Computed values

We ran r2SCAN+rVV10 on RuO4 adsorbed on dehydrated a-SiO2 with strained, exposed Si sites and a free OH density of 1.4 nm⁻² (adsorbed as the whole molecule, 0.69 per square nanometre) (remark: one small patch, and a learned potential made the glass; the surface is metastable, as it has a lower form) and found that its Bader charge on the adsorbate (net, positive for electron loss) is -0.17 e and its adsorbate-induced shift of the vacuum level is -0.37 eV.
When EtSH adsorbed on β-Si3N4(0001) with 6.0 F and 6.0 NH per nm² (adsorbed as the whole molecule, 0.67 per square nanometre) is calculated with r2SCAN+rVV10, the Bader charge on the adsorbate (net, positive for electron loss) is 0.05 e and the adsorbate-induced shift of the vacuum level is -0.29 eV.
We ran r2SCAN+rVV10 on H2 adsorbed on the clean m-HfO2(-111) surface (adsorbed as the whole molecule, 0.76 per square nanometre) and found that its Bader charge on the adsorbate (net, positive for electron loss) is 0.01 e and its adsorbate-induced shift of the vacuum level is -0.11 eV.
When EtSH adsorbed on bare Ge(100), with buckled dimers (p(2×2)) (adsorbed as the whole molecule, 0.78 per square nanometre) is calculated with r2SCAN+rVV10, the Bader charge on the adsorbate (net, positive for electron loss) is 0.14 e and the adsorbate-induced shift of the vacuum level is -0.59 eV.